Simulation summary

Ta4Co7Ag (R-3m), -2% uniaxial strain along [1-100]
functional: MACE-MPA-0 (machine-learned potential)
E_strain: 3.835 meV/atom
applied uniaxial stress (σ > 0 for tension): -4.608 GPa

PtAuAg2 (R-3m), -1.2% uniaxial strain along [0001]
functional: PET-MAD-S 1.6 (machine-learned potential)
E_strain: 1.163 meV/atom
applied uniaxial stress (σ > 0 for tension): -1.723 GPa

LaLi3Al2 (P6/mmm), +1% uniaxial strain along [11-20]
functional: SOGGA
E_strain: -0.787 meV/atom
applied uniaxial stress (σ > 0 for tension): -1.151 GPa

Cu3AgZn2Si2Te8 (C2), +1% biaxial strain in the (010) plane, other dimensions held
functional: PET-OMAD-S (machine-learned potential)
E_strain: 1.920 meV/atom
mean in-plane stress (negative in compression): 1.114 GPa

MgZnCo4S8 (F-43m), -3% biaxial strain in the (111) plane
functional: CHGNet 0.3.0 (machine-learned potential)
E_strain: 10.05 meV/atom
mean in-plane stress (negative in compression): -3.179 GPa

Co5PtCu (I4mm), +0.75% shear strain between [110] and [001]
functional: EAM (force field)
E_strain: 0.197 meV/atom
shear stress: 0.719 GPa

Sr2Sc2O5 (P4/mmm), -1% uniaxial strain along [100]
functional: PBEsol
E_strain: 0.044 meV/atom
applied uniaxial stress (σ > 0 for tension): -0.102 GPa

CuAl2O4 spinel, +0.5% uniaxial strain along [111]
functional: MACE-MPA-0 (machine-learned potential)
E_strain: 0.185 meV/atom
applied uniaxial stress (σ > 0 for tension): 1.209 GPa

BaHfAsPO8 (Cm), +0.8% biaxial strain in the (100) plane
functional: PBEsol
E_strain: 0.754 meV/atom
mean in-plane stress (negative in compression): 1.215 GPa

tetragonal BaTiO3, -1.2% uniaxial strain along [110]
functional: CHGNet 0.3.0 (machine-learned potential)
E_strain: 1.322 meV/atom
applied uniaxial stress (σ > 0 for tension): -2.524 GPa

GeI3 (R-3), -3% biaxial strain in the (10-10) plane
functional: rev-vdW-DF2
E_strain: 4.831 meV/atom
mean in-plane stress (negative in compression): -0.642 GPa

UCo2Ge2 (I4/mmm), +0.8% biaxial strain in the (001) plane
functional: HSE06
remark: doubtful
E_strain: 0.817 meV/atom
mean in-plane stress (negative in compression): 1.158 GPa

Zn3Al4Ga (R-3m), +2.4% shear strain between [1-100] and [11-20]
functional: PET-OMAD-S (machine-learned potential)
E_strain: 0.724 meV/atom
shear stress: 0.580 GPa

α-Bi2SeO5 (Aem2), +4.5% biaxial strain in the (010) plane, other dimensions held
functional: r2SCAN+D3(BJ)
E_strain: 19.49 meV/atom
mean in-plane stress (negative in compression): 3.709 GPa

Y2BiO2 (I4/mmm), +2.4% uniaxial strain along [100]
functional: LDA
remark: doubtful
E_strain: 2.668 meV/atom

rock salt YN (Fm-3m), -1.5% biaxial strain in the (111) plane, other dimensions held
functional: BEEF-vdW
E_strain: 8.715 meV/atom
mean in-plane stress (negative in compression): -6.344 GPa

Mo4AuGeC2 (P-6m2), -1.6% uniaxial strain along [11-20]
functional: PET-OMAD-S (machine-learned potential)
E_strain: 2.324 meV/atom
applied uniaxial stress (σ > 0 for tension): -3.370 GPa

KNbO3 (Pm-3m), +1% uniaxial strain along [001]
functional: vdW-DF-C09
E_strain: 1.489 meV/atom
applied uniaxial stress (σ > 0 for tension): 3.698 GPa

BiNbO4 (C2/c), +1.5% biaxial strain in the (010) plane, other dimensions held
functional: r²SCAN
E_strain: 5.954 meV/atom
mean in-plane stress (negative in compression): 5.061 GPa

ilmenite CdSnO3, -1% uniaxial strain along [11-20]
functional: PET-OMAD-S+D3(BJ) (machine-learned potential)
E_strain: 0.630 meV/atom
applied uniaxial stress (σ > 0 for tension): -1.558 GPa

CuAg3Zn2Si2S8 (P1), +2% uniaxial strain along [010]
functional: MACE-MPA-0+D3(BJ) (machine-learned potential)
E_strain: 1.297 meV/atom
applied uniaxial stress (σ > 0 for tension): 1.066 GPa

ScBi3Sb2Te9 (P3m1), -0.5% uniaxial strain along [11-20]
functional: r2SCAN+D3(BJ)
E_strain: 0.151 meV/atom
applied uniaxial stress (σ > 0 for tension): -0.278 GPa

Ni5Cu (P-6m2), +1.5% biaxial strain in the (0001) plane, other dimensions held
functional: MEAM (force field)
E_strain: 6.586 meV/atom
mean in-plane stress (negative in compression): 6.078 GPa

CuAuSn (I4/mmm), +2% biaxial strain in the (001) plane
functional: r²SCAN
remark: doubtful
E_strain: 3.865 meV/atom